With DFT-HSE06, we obtain for LiTlPaCl6 in P-31c a calculated direct band gap of 3.40 eV. Calculations on Bi3In5S12 in C2/m with DFT-HSE06 yield a calculated direct band gap of 2.16 eV, a calculated energy gap including spin-orbit interaction of 1.93 eV and a calculated minimum direct band gap with spin-orbit coupling of 1.98 eV. Calculations on KNaNdTaO5 in P4/nmm with GW (G₀W₀@r²SCAN) (remark: 4f levels left out) yield a calculated direct band gap of 5.76 eV, a VBM quasiparticle weight Z of 0.77, a Z_CBM of 0.84, a calculated energy gap including spin-orbit interaction of 5.76 eV and a calculated minimum direct band gap with spin-orbit coupling of 5.76 eV. With DFT-r2SCAN, we obtain for barium ethanedioate (BaC2O4) in P-1 a calculated direct band gap of 3.72 eV. With DFT-HSE06, we obtain for MnGa2Se2S2 in C2 a calculated direct band gap of 3.12 eV. With DFT-HSE06, we obtain for Na2LaCeSe4 in P2/m a calculated direct band gap of 2.86 eV. Calculations on Ag2MnGeS4 in I-4 with DFT-HSE06 yield a calculated direct band gap of 2.32 eV. With DFT-HSE06, we obtain for RaAl2As2O7 in R32 a calculated direct band gap of 5.78 eV, a calculated energy gap including spin-orbit interaction of 5.73 eV and a calculated minimum direct band gap with spin-orbit coupling of 5.77 eV. With DFT-HSE06, we obtain for C4H3ClO4 in P21/c a calculated direct band gap of 4.92 eV and a calculated energy gap including spin-orbit interaction of 4.82 eV. With DFT-HSE06, we obtain for LiGaP2Se6 in P-31c a calculated direct band gap of 2.00 eV and a calculated energy gap including spin-orbit interaction of 1.80 eV. With DFT-HSE06, we obtain for Cs2CdSnCl6 in Fm-3m a calculated direct band gap of 3.41 eV, a calculated energy gap including spin-orbit interaction of 2.57 eV and a calculated minimum direct band gap with spin-orbit coupling of 3.39 eV. With DFT-HSE06, we obtain for FeO(SO4) in C2/c a calculated direct band gap of 1.90 eV. With DFT-HSE06, we obtain for KPmTe4 in P4/nbm (remark: 4f levels left out) a calculated direct band gap of 1.58 eV, a calculated energy gap including spin-orbit interaction of 0.70 eV and a calculated minimum direct band gap with spin-orbit coupling of 1.51 eV. With DFT-HSE06, we obtain for Nb3SBr6Cl in P3m1 a calculated direct band gap of 1.61 eV and a calculated energy gap including spin-orbit interaction of 1.61 eV. With DFT-HSE06, we obtain for KPrP4O12 in C2/c (remark: 4f levels left out) a calculated direct band gap of 7.41 eV. With r²SCAN+rVV10, we obtain for NiAu2(CN)8·8H2O in P-1 a calculated direct band gap of 2.83 eV and a calculated energy gap including spin-orbit interaction of 2.84 eV. With DFT-HSE06, we obtain for SbAsSe3 in Pnma a calculated direct band gap of 0.98 eV, a calculated energy gap including spin-orbit interaction of 0.89 eV and a calculated minimum direct band gap with spin-orbit coupling of 0.94 eV. With DFT-HSE06, we obtain for ordered CdTe0.25Se0.5S0.25 in I-42m a calculated direct band gap of 1.56 eV, a calculated energy gap including spin-orbit interaction of 1.42 eV and a calculated minimum direct band gap with spin-orbit coupling of 1.42 eV. With DFT-HSE06, we obtain for C16H22N8NiO10 in P-1 a calculated direct band gap of 4.13 eV. With r²SCAN+U, we obtain for BaSnVF6 in P1 a calculated direct band gap of 2.19 eV and a calculated energy gap including spin-orbit interaction of 2.12 eV. With DFT-HSE06, we obtain for CaCr(CO3)2 in P-1 a calculated direct band gap of 3.77 eV. With DFT-HSE06, we obtain for C7H9N in C2/c a calculated direct band gap of 4.93 eV and a calculated energy gap including spin-orbit interaction of 4.72 eV. With GW (G₀W₀@r²SCAN), we obtain for Ca5VO6 in C2/m a calculated direct band gap of 3.30 eV, a calculated energy gap including spin-orbit interaction of 3.27 eV, a VBM quasiparticle weight Z of 0.68 and a Z_CBM of 0.79. With r²SCAN+rVV10, we obtain for CePrGeBr2 in P3m1 (remark: 4f levels left out) a calculated direct band gap of 0.10 eV.